| formula | space group | case | expt. | method | remark | result |
|---|---|---|---|---|---|---|
| FeCl3 | P-62c | - | - | r2SCAN+rVV10 | - | computed direct band gap 1.42 eV |
| AlRuO4 | I41md | - | - | HSE06 | - | computed direct band gap 1.48 eV; calculated density 5.48 g/cc |
| CsLiMg$_{2}$Bi$_{2}$ | No. 129 | - | - | HSEsol | - | computed direct band gap 1.27 eV; calculated density 5.39 g/cc; E$_{compound}$ − E$_{competing}$ phases 8 meV atom⁻¹ |
| KLaCd$_{2}$S$_{4}$ | No. 166 | - | - | HSE06 | - | computed direct band gap 2.85 eV |
| Fr$_{2}$CuIr(CN)$_{6}$ | No. 225 | - | - | HSE06 | - | computed direct band gap 3.40 eV |
| Cs$_{2}$CrI$_{3}$Br | No. 31 | - | - | r2SCAN+U | - | computed direct band gap 2.36 eV |
| SrBiO$_{2}$Br | No. 63 | - | - | HSE06 | - | computed direct band gap 4.54 eV |
| LiBeBO3 | P1 | - | - | HSE06 | - | computed direct band gap 8.56 eV |
| CrO3 | Ama2 | - | band gap = 2.0 eV | HSE06 | - | computed direct band gap 3.64 eV |
| LiVF$_{3}$ | No. 182 | - | - | r2SCAN+U | - | computed direct band gap 3.01 eV |
| Hg3(BO3)2 | P-1 | - | - | HSE06 | - | computed direct band gap 3.98 eV |
| RbCr$_{3}$O$_{8}$ | No. 12 | - | - | HSE06 | - | computed direct band gap 3.15 eV |
| HgMn$_{4}$Te$_{4}$ | No. 139 | - | - | HSE06 | - | computed direct band gap 2.18 eV |
| Dy$_{2}$CoRuO$_{6}$ | No. 14 | - | - | r2SCAN | 4f levels left out | computed direct band gap 0.45 eV |
| Al4V2O11 | P321 | - | - | r2SCAN+rVV10 | - | computed direct band gap 3.27 eV |
| LaLuY$_{2}$O$_{6}$ | No. 146 | - | - | HSE06 | - | computed direct band gap 5.99 eV; calculated density 6.56 g/cc |
| Mg$_{2}$Hf$_{2}$Ta$_{2}$O$_{11}$ | No. 12 | non-spin-polarized | - | PBE | - | computed direct band gap 3.57 eV |
| ilmenite NaBiO$_{3}$ | No. 148 | - | - | HSE06 | - | computed direct band gap 2.77 eV |
| K2MgSc2S5 | R3m | - | - | r2SCAN+rVV10 | - | computed direct band gap 2.05 eV |
| AgBiSn$_{2}$Se$_{4}$ | No. 12 | - | - | HSEsol | - | computed direct band gap 0.41 eV; calculated density 7.17 g/cc; E$_{compound}$ − E$_{competing}$ phases 33 meV atom⁻¹ |
| CsK$_{2}$Ag$_{3}$Bi$_{2}$ | No. 166 | - | - | HSE06 | - | computed direct band gap 1.48 eV |
| YAlHfO$_{5}$ | No. 15 | - | - | PBE | - | computed direct band gap 4.26 eV |
| Cs2NaLaSb2 | P-4m2 | - | - | HSE06 | - | computed direct band gap 2.03 eV |
| Ba$_{2}$AsI | No. 166 | - | - | HSE06 | - | computed direct band gap 1.81 eV |